Relaxed structures from a DFT study of F on N's site in a stack of monoclinic HfO2(010) between TiN(001) electrodes with 7.5 more O per nm²

They can include metastable forms and reference structures, such as a clean host or a free molecule. Learned potentials proposed many of the starting structures, and made any amorphous part.

A periodic cell (FHf56N59O128Ti60), relaxed in r2SCAN:
304
Lattice="10.59 0 0 3.6134 10.0883 0 0.1705 -0.6816 30.7804" pbc="T T T"
Ti 1.551 4.279 0.024
Ti 3.852 5.998 0.046
Ti 12.729 8.508 0.037
Ti 3.267 1.752 0.169
N 10.07 4.868 0.216
N 5.931 5.525 0.242
N 8.262 7.258 0.163
N 9.571 0.393 0.339
N 1.197 2.189 0.323
N 7.534 3.125 0.343
N 3.562 3.885 0.305
N 12.405 6.402 0.26
N 4.231 8.002 0.347
N 10.687 8.917 0.26
N 5.277 1.469 0.354
N 6.558 9.723 0.352
Ti 9.99 4.749 2.131
Ti 8.294 7.256 2.125
Ti 7.668 3.052 2.244
Ti 10.623 8.938 2.234
Ti 9.429 0.521 2.29
N 7.365 0.943 2.252
Ti 5.315 1.363 2.337
Ti 1.147 2.218 2.314
N 12.067 4.307 2.277
N 7.99 5.172 2.298
Ti 5.95 5.575 2.28
N 3.878 5.978 2.312
Ti 12.37 6.413 2.346
N 12.715 8.503 2.329
Ti 6.561 9.715 2.331
N 0.901 0.075 2.373
N 3.237 1.78 2.35
N 9.709 2.648 2.395
N 5.605 3.483 2.394
Ti 3.592 3.891 2.362
N 10.322 6.838 2.373
N 6.258 7.647 2.385
Ti 4.224 8.065 2.363
N 8.612 9.334 2.362
Ti 12.041 4.314 4.434
N 10.025 4.739 4.436
Ti 12.678 8.529 4.446
Ti 0.867 0.105 4.49
N 9.409 0.534 4.459
Ti 7.364 0.943 4.473
N 5.302 1.367 4.471
Ti 3.24 1.793 4.463
N 1.176 2.207 4.468
Ti 9.707 2.662 4.468
N 7.669 3.056 4.488
Ti 5.633 3.478 4.495
N 3.546 3.889 4.475
Ti 8.002 5.139 4.486
N 5.947 5.56 4.473
Ti 3.885 5.971 4.471
N 12.388 6.415 4.456
Ti 10.301 6.83 4.463
N 8.292 7.246 4.489
Ti 6.279 7.653 4.524
N 4.177 8.086 4.479
N 10.655 8.922 4.453
Ti 8.629 9.321 4.479
N 6.556 9.768 4.477
Ti 12.364 6.406 6.469
N 8.61 9.348 6.55
N 0.883 0.104 6.592
Ti 9.394 0.498 6.59
Ti 5.298 1.346 6.593
N 3.23 1.8 6.598
Ti 1.161 2.295 6.614
N 9.72 2.657 6.611
N 5.618 3.467 6.618
Ti 3.532 3.907 6.608
N 12.055 4.343 6.553
N 8.005 5.153 6.573
Ti 5.957 5.563 6.611
Ti 4.148 8.062 6.614
N 12.704 8.505 6.551
Ti 6.568 9.774 6.583
N 7.353 0.943 6.662
Ti 7.709 3.049 6.651
N 3.861 5.986 6.655
N 10.351 6.814 6.663
Ti 8.316 7.252 6.676
N 6.238 7.674 6.667
Ti 10.661 8.93 6.701
Ti 10.029 4.756 6.919
N 9.429 0.431 8.621
N 5.232 1.408 8.596
N 1.174 2.191 8.612
N 3.549 3.948 8.626
F 12.432 6.603 8.63
N 10.67 8.915 8.633
N 6.557 9.765 8.624
N 7.674 3.019 8.708
N 5.927 5.543 8.692
N 4.126 8.09 8.652
Ti 0.886 0.132 8.778
N 9.972 4.814 8.804
N 8.251 7.361 8.765
Ti 5.582 3.395 8.896
Ti 4.051 5.887 8.887
Ti 6.229 7.784 8.878
Ti 7.331 0.896 9.05
Ti 3.258 1.751 9.158
Ti 10.055 6.985 9.288
Ti 12.758 8.638 9.322
Ti 9.586 2.506 9.451
Ti 8.458 9.648 9.538
Ti 7.952 4.951 9.646
Ti 1.57 3.856 9.66
O 1.021 0.389 10.537
O 6.355 0.388 10.557
O 8.588 1.264 10.631
O 3.77 0.748 10.738
O 2.78 2.965 10.725
O 5.535 3.31 10.676
O 10.843 3.054 10.832
O 3.913 5.917 10.817
O 11.276 7.831 10.772
O 6.047 7.94 10.816
O 11.958 5.319 10.901
O 9.247 6.174 10.902
O 8.584 3.701 10.989
O 13.581 8.482 11.034
O 6.861 5.511 11.085
O 8.554 8.58 11.13
Hf 4.814 9.104 11.929
Hf 10.262 4.727 11.954
Hf 5.127 4.769 12.004
Hf 12.851 6.803 12.092
Hf 10.254 9.147 12.059
Hf 7.576 7.049 12.199
Hf 3.094 1.829 12.378
Hf 8.36 2.065 12.434
O 1.554 0.71 13.071
O 6.88 0.812 13.103
O 4.49 3.213 13.283
O 11.385 5.846 13.274
O 6.108 5.929 13.335
O 9.796 3.279 13.418
O 3.486 5.637 13.401
O 3.691 8.176 13.428
O 11.686 8.314 13.392
O 6.367 8.392 13.416
O 1.913 3.157 13.502
O 7.131 3.301 13.509
O 8.766 5.707 13.459
O 9.046 8.243 13.514
O 9.473 0.782 13.595
O 4.214 0.737 13.676
Hf 5.764 1.935 14.442
Hf 11.085 1.91 14.413
Hf 10.272 6.943 14.546
Hf 4.945 6.985 14.556
Hf 3.099 4.158 14.869
Hf 8.398 4.205 14.918
Hf 7.631 9.22 14.918
Hf 12.918 9.229 14.863
O 0.415 0.197 15.572
O 5.711 0.222 15.622
O 4.745 5.275 15.66
O 10.043 5.283 15.695
O 1.68 2.805 15.993
O 4.33 2.799 15.951
O 6.979 2.821 15.995
O 9.63 2.803 15.984
O 3.513 7.856 16.035
O 6.174 7.875 15.976
O 11.481 7.88 15.958
O 8.824 7.843 16.062
O 2.129 5.306 16.248
O 3.053 0.231 16.348
O 8.358 0.233 16.322
O 7.422 5.323 16.289
Hf 5.761 4.21 17.051
Hf 11.063 4.185 17.055
Hf 4.944 9.263 17.064
Hf 10.254 9.257 17.064
Hf 3.075 1.942 17.479
Hf 8.374 1.939 17.479
Hf 7.543 6.989 17.514
Hf 12.834 6.972 17.492
O 1.358 0.889 18.17
O 6.668 0.879 18.185
O 5.836 5.917 18.207
O 11.139 5.909 18.2
O 4.501 3.324 18.506
O 9.796 3.323 18.522
O 3.681 8.372 18.549
O 1.859 3.335 18.609
O 7.153 3.336 18.609
O 6.329 8.379 18.604
O 8.98 8.381 18.559
O 11.632 8.365 18.601
O 3.192 5.91 18.929
O 8.487 5.914 18.939
O 4.002 0.885 18.961
O 9.301 0.875 18.958
Hf 5.725 1.945 19.641
Hf 11.014 1.942 19.645
Hf 4.896 6.992 19.646
Hf 10.197 6.988 19.646
Hf 3.127 4.206 20.08
Hf 8.419 4.203 20.083
Hf 12.894 9.249 20.084
Hf 7.602 9.254 20.081
O 0.416 0.218 20.758
O 5.705 0.229 20.768
O 4.831 5.285 20.793
O 10.129 5.278 20.79
O 1.695 2.818 21.124
O 6.986 2.823 21.128
O 6.167 7.86 21.116
O 11.462 7.859 21.122
O 4.343 2.82 21.172
O 9.636 2.811 21.168
O 3.524 7.871 21.219
O 8.82 7.871 21.201
O 2.187 5.279 21.521
O 7.474 5.283 21.522
O 3.054 0.22 21.555
O 8.349 0.221 21.554
Hf 5.778 4.217 22.227
Hf 11.07 4.204 22.219
Hf 4.951 9.252 22.248
Hf 10.244 9.257 22.247
Hf 3.075 1.936 22.658
Hf 8.364 1.934 22.669
Hf 7.554 7.009 22.665
Hf 12.848 6.993 22.676
O 1.348 0.878 23.37
O 6.641 0.877 23.393
O 11.195 5.872 23.444
O 5.897 5.887 23.467
O 4.501 3.343 23.681
O 9.79 3.34 23.666
O 6.348 8.392 23.728
O 8.99 8.392 23.736
O 1.841 3.312 23.76
O 7.128 3.313 23.763
O 3.695 8.392 23.777
O 11.637 8.375 23.756
O 8.585 5.915 24.019
O 3.996 0.908 24.145
O 9.274 0.884 24.142
O 3.276 5.918 24.053
Hf 10.982 1.954 24.825
Hf 4.926 7.023 24.842
Hf 10.224 6.998 24.815
Hf 5.689 1.964 24.855
Hf 3.063 4.22 25.167
Hf 8.335 4.258 25.167
Hf 7.555 9.291 25.299
Hf 12.868 9.263 25.318
O 10.85 0.326 26.044
O 5.577 0.313 26.108
O 9.541 2.946 26.221
O 6.156 7.992 26.211
O 1.624 2.797 26.334
O 6.896 2.878 26.331
O 4.303 3.001 26.276
O 4.501 5.546 26.288
O 9.825 5.491 26.263
O 8.841 7.937 26.297
O 11.508 7.876 26.253
O 7.2 5.344 26.404
O 12.47 5.251 26.397
O 3.558 7.967 26.453
O 8.164 0.282 26.702
O 2.899 0.372 26.667
Hf 10.265 9.118 27.34
Hf 5.006 9.278 27.351
Hf 10.978 4.164 27.518
Hf 5.701 4.415 27.591
Hf 8.301 2.081 27.676
Hf 2.794 6.471 27.726
Hf 8.286 6.516 27.74
Hf 3.161 2.119 27.79
O 10.015 2.639 28.614
O 11.647 5.709 28.643
O 4.907 2.829 28.719
O 6.584 5.93 28.712
O 9.934 7.498 28.748
O 0.607 0.302 28.932
O 1.915 3.302 28.91
O 7.24 3.419 28.913
O 9.222 5.058 28.856
O 4.026 5.371 28.9
O 7.651 8.144 28.898
O 12.973 7.941 29.039
O 5.231 8.178 29.049
O 6.29 -0.149 29.117
O 3.277 0.764 29.202
O 8.498 0.82 29.251
Ti 10.234 1.395 30.021
Ti 10.562 6.135 30.144
Ti 8.852 8.615 30.212
Ti 6.404 7.064 30.26
Ti 8.17 4.372 30.425
Ti 5.738 2.86 30.473
Ti 4.798 9.282 30.556
Ti 7.434 0.335 30.705

A periodic cell (FHf56N59O128Ti60), relaxed in r2SCAN:
304
Lattice="10.59 0 0 3.6134 10.0883 0 0.1705 -0.6816 30.7804" pbc="T T T"
Ti 12.092 4.253 0.016
Ti 3.805 5.963 0.014
Ti 12.674 8.468 0.031
Ti 3.21 1.717 0.14
N 8.214 7.226 0.136
N 10.02 4.83 0.195
N 5.882 5.497 0.216
N 12.354 6.373 0.241
N 10.644 8.88 0.249
N 9.505 0.369 0.334
N 5.222 1.424 0.33
N 1.15 2.155 0.3
N 7.486 3.078 0.325
N 3.517 3.848 0.281
N 4.177 7.969 0.332
N 6.5 9.691 0.328
Ti 9.938 4.707 2.114
Ti 8.245 7.217 2.094
N 7.311 0.902 2.242
Ti 7.617 3.001 2.224
N 12.014 4.268 2.245
Ti 10.571 8.9 2.213
Ti 9.371 0.483 2.261
Ti 5.258 1.317 2.3
N 3.182 1.737 2.313
Ti 1.092 2.168 2.293
Ti 3.534 3.849 2.328
N 7.938 5.133 2.264
Ti 5.898 5.538 2.255
N 3.822 5.942 2.288
Ti 12.318 6.37 2.324
N 10.268 6.795 2.345
Ti 4.162 8.028 2.335
N 12.661 8.465 2.315
N 8.557 9.293 2.329
Ti 6.5 9.678 2.303
N 0.841 0.034 2.353
N 9.652 2.6 2.374
N 5.551 3.442 2.352
N 6.201 7.608 2.356
N 5.242 1.324 4.429
Ti 3.177 1.751 4.416
N 1.116 2.16 4.427
Ti 9.653 2.61 4.448
N 7.61 3.015 4.448
Ti 5.571 3.45 4.447
N 3.49 3.848 4.432
Ti 11.991 4.261 4.4
N 9.974 4.69 4.418
Ti 7.947 5.098 4.443
N 5.889 5.521 4.434
Ti 3.829 5.937 4.439
N 12.334 6.37 4.439
Ti 10.259 6.796 4.428
Ti 12.626 8.475 4.432
N 10.597 8.88 4.441
Ti 8.565 9.264 4.446
N 6.496 9.72 4.442
Ti 0.789 0.049 4.489
N 9.346 0.486 4.457
Ti 7.309 0.895 4.498
N 8.236 7.196 4.455
Ti 6.218 7.605 4.48
N 4.124 8.038 4.468
Ti 5.194 1.342 6.526
N 3.174 1.758 6.527
Ti 1.121 2.225 6.534
N 12.013 4.277 6.513
N 7.95 5.1 6.54
Ti 12.311 6.369 6.478
N 12.632 8.459 6.537
N 8.524 9.304 6.468
Ti 6.536 9.702 6.54
N 0.817 0.053 6.574
Ti 9.309 0.443 6.629
N 7.271 0.91 6.627
N 9.658 2.597 6.56
Ti 7.629 3.039 6.59
N 5.551 3.434 6.564
Ti 3.481 3.858 6.555
Ti 5.899 5.526 6.561
N 3.817 5.944 6.604
N 10.298 6.764 6.596
N 6.199 7.627 6.611
Ti 4.071 8.016 6.643
Ti 8.27 7.162 6.661
Ti 10.573 8.845 6.669
Ti 9.993 4.686 6.799
Ti 0.898 0.139 8.621
N 5.118 1.439 8.557
N 1.18 2.124 8.557
N 3.491 3.889 8.564
F 12.445 6.132 8.556
N 4.22 7.965 8.63
N 10.253 8.997 8.583
N 6.506 9.759 8.62
N 9.272 0.578 8.72
Ti 7.195 0.923 8.728
N 7.574 3.043 8.662
N 9.989 4.536 8.701
N 5.872 5.505 8.662
N 8.157 7.023 8.683
Ti 3.996 5.891 8.846
Ti 5.524 3.386 8.894
Ti 6.204 7.765 8.905
Ti 3.141 1.813 9.139
Ti 9.616 2.686 9.274
Ti 12.12 3.949 9.414
Ti 9.9 7.331 9.417
Ti 7.892 5.022 9.469
Ti 4.82 -0.207 9.639
Ti 13.059 9.283 10.243
O 0.639 0.081 10.473
O 6.452 0.564 10.495
O 2.688 2.925 10.65
O 10.855 3.014 10.685
O 5.439 3.267 10.674
O 11.582 7.943 10.711
O 3.885 5.721 10.763
O 6.251 7.939 10.8
O 3.667 0.659 10.87
O 8.577 3.358 10.941
O 11.924 5.229 10.856
O 9.275 6.032 10.864
O 8.934 8.422 10.874
O 6.946 5.421 11.047
O 8.714 0.279 11.446
O 3.419 8.118 11.368
Hf 10.263 4.602 11.88
Hf 5.202 4.784 11.966
Hf 12.843 6.596 12.02
Hf 5.059 9.131 12.044
Hf 10.499 9.264 12.019
Hf 7.726 7.009 12.168
Hf 3.134 1.99 12.387
Hf 8.377 2.027 12.501
O 1.536 0.866 12.963
O 6.811 0.863 13.145
O 11.334 5.802 13.199
O 6.146 6.044 13.24
O 4.537 3.331 13.31
O 9.825 3.281 13.419
O 9.194 8.316 13.397
O 11.847 8.278 13.4
O 6.607 8.453 13.365
O 1.953 3.264 13.535
O 7.184 3.33 13.547
O 3.52 5.781 13.452
O 8.769 5.751 13.498
O 4.019 8.499 13.698
O 4.171 0.878 13.772
O 9.441 0.896 13.856
Hf 5.789 2.009 14.496
Hf 11.134 1.959 14.478
Hf 10.358 6.994 14.503
Hf 5.054 7.028 14.593
Hf 3.161 4.228 14.909
Hf 8.473 4.242 14.942
Hf 13.034 9.239 14.91
Hf 7.74 9.287 14.918
O 5.807 0.268 15.625
O 0.514 0.284 15.662
O 4.833 5.307 15.666
O 10.134 5.325 15.678
O 1.756 2.858 16.022
O 4.391 2.86 15.988
O 7.049 2.858 16.029
O 9.705 2.861 16.02
O 6.284 7.933 15.968
O 8.92 7.877 16.028
O 11.563 7.904 15.96
O 3.621 7.872 16.121
O 2.202 5.358 16.282
O 7.497 5.362 16.303
O 8.461 0.235 16.415
O 3.156 0.259 16.389
Hf 5.836 4.248 17.084
Hf 11.125 4.238 17.076
Hf 5.033 9.299 17.099
Hf 10.343 9.288 17.071
Hf 3.142 1.979 17.506
Hf 8.445 1.964 17.502
Hf 7.63 7.034 17.511
Hf 12.904 7.021 17.526
O 1.443 0.919 18.215
O 6.727 0.915 18.198
O 11.199 5.948 18.221
O 5.909 5.966 18.21
O 4.568 3.361 18.53
O 9.863 3.359 18.545
O 1.922 3.376 18.629
O 7.214 3.374 18.63
O 3.754 8.42 18.598
O 6.409 8.407 18.616
O 9.049 8.411 18.552
O 11.695 8.4 18.626
O 3.26 5.944 18.948
O 8.55 5.948 18.947
O 4.07 0.923 18.987
O 9.361 0.918 18.998
Hf 5.791 1.974 19.657
Hf 11.077 1.974 19.666
Hf 4.965 7.022 19.662
Hf 10.255 7.021 19.661
Hf 3.188 4.238 20.096
Hf 8.482 4.235 20.095
Hf 7.665 9.287 20.094
Hf 12.96 9.281 20.106
O 0.47 0.254 20.791
O 5.769 0.254 20.783
O 4.893 5.314 20.806
O 10.185 5.312 20.807
O 1.755 2.845 21.141
O 7.048 2.847 21.143
O 6.227 7.888 21.128
O 11.521 7.883 21.142
O 4.402 2.849 21.186
O 9.694 2.844 21.186
O 3.585 7.896 21.242
O 8.876 7.898 21.206
O 2.241 5.306 21.533
O 7.525 5.31 21.528
O 3.108 0.244 21.562
O 8.403 0.243 21.573
Hf 5.833 4.238 22.238
Hf 11.124 4.228 22.232
Hf 5.006 9.272 22.264
Hf 10.3 9.277 22.261
Hf 3.128 1.961 22.664
Hf 8.42 1.957 22.678
Hf 7.607 7.032 22.669
Hf 12.902 7.018 22.687
O 1.41 0.894 23.39
O 6.699 0.893 23.408
O 5.951 5.907 23.477
O 11.252 5.889 23.459
O 4.549 3.362 23.691
O 9.84 3.358 23.677
O 6.4 8.408 23.74
O 9.043 8.406 23.741
O 1.888 3.329 23.765
O 7.174 3.329 23.766
O 3.75 8.409 23.794
O 11.688 8.392 23.775
O 8.639 5.929 24.014
O 4.053 0.918 24.138
O 9.331 0.894 24.144
O 3.329 5.936 24.057
Hf 11.027 1.962 24.828
Hf 10.272 7.006 24.823
Hf 5.731 1.971 24.852
Hf 4.977 7.034 24.855
Hf 3.103 4.243 25.169
Hf 8.375 4.279 25.164
Hf 7.6 9.306 25.3
Hf 12.917 9.275 25.328
O 5.615 0.322 26.115
O 10.892 0.341 26.061
O 9.566 2.955 26.218
O 6.208 8 26.226
O 1.653 2.809 26.336
O 6.917 2.891 26.328
O 4.331 3.014 26.28
O 9.845 5.501 26.262
O 4.527 5.557 26.291
O 8.881 7.947 26.296
O 11.561 7.869 26.276
O 12.486 5.258 26.39
O 7.21 5.351 26.384
O 3.605 7.985 26.464
O 2.931 0.396 26.635
O 8.185 0.29 26.679
Hf 10.299 9.115 27.34
Hf 5.059 9.294 27.361
Hf 10.992 4.16 27.513
Hf 5.716 4.394 27.573
Hf 8.315 2.084 27.66
Hf 2.79 6.495 27.713
Hf 8.278 6.526 27.725
Hf 3.166 2.131 27.782
O 10.023 2.623 28.61
O 11.634 5.714 28.626
O 4.904 2.812 28.722
O 6.573 5.917 28.694
O 9.912 7.49 28.743
O 9.208 5.05 28.835
O 0.547 0.25 28.93
O 1.904 3.299 28.901
O 7.247 3.411 28.894
O 3.996 5.357 28.886
O 7.622 8.143 28.879
O 12.93 7.94 29.037
O 5.19 8.138 29.036
O 6.266 -0.169 29.112
O 3.2 0.736 29.164
O 8.467 0.805 29.222
Ti 10.199 1.371 30.009
Ti 10.531 6.111 30.122
Ti 6.362 7.031 30.243
Ti 8.817 8.596 30.2
Ti 8.149 4.356 30.401
Ti 5.697 2.834 30.481
Ti 4.739 9.238 30.544
Ti 7.407 0.313 30.678

A periodic cell (Hf56N60O128Ti60), relaxed in r2SCAN:
304
Lattice="10.59 0 0 3.6134 10.0883 0 0.1705 -0.6816 30.7804" pbc="T T T"
Ti 12.1 4.25 0.018
Ti 3.822 5.969 0.016
Ti 12.68 8.482 0.029
Ti 3.224 1.728 0.14
N 8.225 7.233 0.133
N 10.028 4.838 0.2
N 5.891 5.505 0.214
N 12.363 6.383 0.236
N 10.652 8.889 0.248
N 9.52 0.372 0.335
N 5.233 1.431 0.332
N 1.16 2.166 0.299
N 7.499 3.091 0.326
N 3.528 3.853 0.279
N 4.193 7.977 0.328
N 6.51 9.697 0.329
Ti 9.951 4.717 2.124
Ti 8.252 7.226 2.078
N 7.321 0.913 2.242
Ti 7.624 3.01 2.223
N 12.025 4.28 2.244
Ti 10.588 8.907 2.232
Ti 9.382 0.5 2.262
Ti 5.272 1.328 2.301
N 3.192 1.745 2.316
Ti 1.102 2.174 2.291
Ti 3.538 3.862 2.333
N 7.946 5.147 2.272
Ti 5.906 5.55 2.265
N 3.826 5.954 2.286
Ti 12.341 6.373 2.288
Ti 4.167 8.039 2.336
N 12.675 8.467 2.31
N 8.567 9.301 2.335
Ti 6.519 9.681 2.304
N 0.851 0.045 2.357
N 9.664 2.609 2.375
N 5.563 3.449 2.357
N 10.279 6.802 2.358
N 6.219 7.615 2.359
N 5.252 1.331 4.432
Ti 3.195 1.757 4.418
N 1.13 2.175 4.429
Ti 9.661 2.615 4.444
N 3.502 3.859 4.434
Ti 12.006 4.284 4.399
N 9.982 4.702 4.43
Ti 7.954 5.124 4.449
N 5.893 5.533 4.444
Ti 3.816 5.956 4.439
N 12.338 6.379 4.44
Ti 10.291 6.801 4.423
Ti 12.647 8.468 4.429
N 10.611 8.882 4.434
Ti 8.578 9.261 4.448
N 6.508 9.727 4.45
Ti 0.803 0.066 4.484
N 9.359 0.492 4.457
Ti 7.314 0.904 4.493
N 7.619 3.034 4.45
Ti 5.583 3.466 4.45
N 8.256 7.206 4.455
Ti 6.227 7.608 4.479
N 4.138 8.05 4.469
N 3.188 1.766 6.512
Ti 3.479 3.866 6.549
N 12.021 4.276 6.512
N 7.948 5.119 6.544
N 12.656 8.473 6.517
N 8.548 9.302 6.493
N 0.826 0.07 6.581
Ti 9.324 0.488 6.638
N 7.279 0.911 6.63
Ti 5.205 1.347 6.56
Ti 1.134 2.224 6.555
N 9.668 2.605 6.559
Ti 7.63 3.028 6.608
N 5.559 3.448 6.57
Ti 5.898 5.549 6.596
N 3.81 5.962 6.612
N 10.298 6.771 6.614
N 6.215 7.633 6.619
Ti 4.065 8.052 6.64
Ti 6.561 9.706 6.554
Ti 12.322 6.365 6.705
Ti 10.614 8.862 6.654
Ti 9.988 4.68 6.754
Ti 8.286 7.192 6.777
N 1.229 2.143 8.547
Ti 0.939 0.152 8.641
N 5.129 1.435 8.553
N 7.572 3.029 8.639
N 3.498 3.909 8.56
N 12.334 6.203 8.633
N 4.215 8.023 8.612
N 10.477 8.869 8.588
N 6.501 9.763 8.615
N 9.282 0.635 8.709
Ti 7.175 0.893 8.723
N 9.957 4.598 8.679
N 5.878 5.553 8.65
N 8.209 7.07 8.68
Ti 5.572 3.442 8.878
Ti 3.804 5.926 8.857
Ti 6.148 7.693 8.913
Ti 3.167 1.871 9.16
Ti 10.509 7.038 9.225
Ti 9.597 2.717 9.289
Ti 12.115 4.081 9.378
Ti 7.953 5.221 9.396
Ti 8.399 9.778 9.703
Ti 12.997 9.269 10.186
O 0.583 0.086 10.466
O 6.404 0.49 10.458
O 2.696 2.976 10.649
O 10.859 3.085 10.635
O 5.481 3.27 10.65
O 3.643 0.709 10.814
O 3.882 5.722 10.786
O 9.356 6.11 10.781
O 6.169 7.912 10.795
O 11.505 7.882 10.755
O 8.594 3.282 10.957
O 11.922 5.211 10.952
O 7.012 5.433 11.026
O 8.737 8.557 11.074
O 3.351 8.123 11.324
O 8.649 0.237 11.406
Hf 10.222 4.624 11.897
Hf 5.235 4.778 11.934
Hf 5.003 9.117 12.034
Hf 10.431 9.235 12.037
Hf 12.844 6.589 12.081
Hf 7.725 7.032 12.156
Hf 3.113 2.002 12.372
Hf 8.374 1.991 12.504
O 1.516 0.86 12.935
O 6.78 0.847 13.129
O 11.329 5.775 13.247
O 6.144 6.029 13.233
O 4.535 3.333 13.284
O 9.82 3.258 13.422
O 8.775 5.719 13.448
O 11.825 8.258 13.406
O 6.571 8.45 13.358
O 1.95 3.244 13.549
O 7.18 3.303 13.54
O 3.511 5.772 13.487
O 9.18 8.293 13.482
O 3.977 8.453 13.672
O 4.148 0.872 13.76
O 9.445 0.856 13.833
Hf 11.127 1.942 14.473
Hf 5.768 2.001 14.484
Hf 10.355 6.973 14.53
Hf 5.051 7.011 14.586
Hf 3.153 4.221 14.913
Hf 8.459 4.223 14.933
Hf 13.019 9.219 14.913
Hf 7.727 9.275 14.91
O 0.509 0.26 15.647
O 5.791 0.264 15.622
O 4.825 5.298 15.671
O 10.101 5.31 15.696
O 1.741 2.844 16.026
O 4.38 2.849 15.982
O 7.038 2.849 16.022
O 9.691 2.841 16.014
O 6.275 7.923 15.964
O 11.554 7.894 15.971
O 3.612 7.859 16.117
O 8.909 7.874 16.056
O 2.186 5.346 16.283
O 7.482 5.356 16.289
O 8.446 0.226 16.406
O 3.145 0.25 16.389
Hf 5.829 4.238 17.081
Hf 11.113 4.224 17.077
Hf 5.026 9.286 17.094
Hf 10.325 9.282 17.071
Hf 3.131 1.967 17.502
Hf 8.433 1.954 17.498
Hf 7.621 7.023 17.511
Hf 12.896 7.01 17.528
O 1.429 0.909 18.21
O 6.714 0.908 18.196
O 11.194 5.936 18.225
O 5.902 5.953 18.212
O 9.852 3.348 18.543
O 4.558 3.351 18.527
O 1.911 3.365 18.631
O 7.206 3.365 18.627
O 3.745 8.409 18.596
O 6.399 8.397 18.614
O 9.04 8.406 18.565
O 11.686 8.392 18.626
O 3.254 5.934 18.947
O 8.544 5.937 18.944
O 4.058 0.915 18.989
O 9.351 0.908 18.995
Hf 5.78 1.967 19.655
Hf 11.069 1.965 19.663
Hf 4.957 7.013 19.659
Hf 10.248 7.013 19.66
Hf 3.18 4.228 20.094
Hf 8.474 4.227 20.092
Hf 7.658 9.278 20.091
Hf 12.952 9.273 20.103
O 0.463 0.246 20.788
O 5.761 0.249 20.783
O 4.884 5.306 20.807
O 10.176 5.305 20.808
O 1.747 2.837 21.141
O 7.04 2.84 21.142
O 6.22 7.88 21.127
O 11.515 7.876 21.142
O 4.395 2.841 21.185
O 9.687 2.835 21.184
O 3.579 7.889 21.24
O 8.87 7.891 21.209
O 2.233 5.299 21.531
O 7.518 5.304 21.526
O 3.102 0.237 21.564
O 8.397 0.236 21.571
Hf 5.826 4.233 22.235
Hf 11.117 4.222 22.228
Hf 5 9.266 22.26
Hf 10.293 9.271 22.258
Hf 3.121 1.954 22.661
Hf 8.412 1.95 22.674
Hf 7.601 7.026 22.667
Hf 12.896 7.012 22.683
O 1.402 0.888 23.387
O 6.692 0.888 23.405
O 5.946 5.901 23.477
O 11.247 5.883 23.458
O 4.543 3.358 23.689
O 9.833 3.353 23.675
O 6.394 8.403 23.738
O 9.037 8.402 23.741
O 1.882 3.324 23.764
O 7.168 3.324 23.766
O 3.743 8.405 23.791
O 11.681 8.387 23.772
O 8.635 5.925 24.013
O 4.046 0.915 24.139
O 9.323 0.891 24.145
O 3.325 5.931 24.054
Hf 5.726 1.969 24.849
Hf 11.022 1.959 24.823
Hf 10.268 7.004 24.819
Hf 4.972 7.032 24.85
Hf 3.099 4.239 25.164
Hf 8.372 4.274 25.16
Hf 7.596 9.302 25.296
Hf 12.912 9.271 25.323
O 5.614 0.319 26.112
O 10.888 0.338 26.056
O 9.564 2.953 26.219
O 6.204 7.997 26.223
O 1.65 2.804 26.334
O 6.915 2.887 26.328
O 4.329 3.014 26.278
O 9.843 5.499 26.262
O 4.524 5.557 26.289
O 8.878 7.944 26.294
O 11.556 7.869 26.272
O 7.21 5.348 26.382
O 12.486 5.255 26.388
O 3.601 7.982 26.46
O 2.93 0.393 26.638
O 8.187 0.287 26.684
Hf 10.298 9.114 27.336
Hf 5.054 9.292 27.353
Hf 10.993 4.157 27.508
Hf 5.715 4.396 27.567
Hf 8.314 2.083 27.659
Hf 2.793 6.492 27.711
Hf 8.281 6.522 27.719
Hf 3.166 2.13 27.78
O 10.022 2.626 28.61
O 11.636 5.714 28.624
O 4.907 2.815 28.718
O 6.576 5.919 28.689
O 9.917 7.491 28.739
O 9.212 5.051 28.835
O 0.557 0.257 28.927
O 1.907 3.3 28.899
O 7.247 3.412 28.895
O 4.001 5.361 28.885
O 7.629 8.142 28.877
O 12.935 7.941 29.033
O 5.2 8.145 29.033
O 6.272 -0.165 29.11
O 3.213 0.74 29.168
O 8.473 0.809 29.229
Ti 10.205 1.374 30.004
Ti 10.537 6.116 30.113
Ti 6.371 7.033 30.235
Ti 8.826 8.601 30.194
Ti 8.157 4.354 30.401
Ti 5.708 2.843 30.473
Ti 4.755 9.243 30.538
Ti 7.412 0.312 30.681
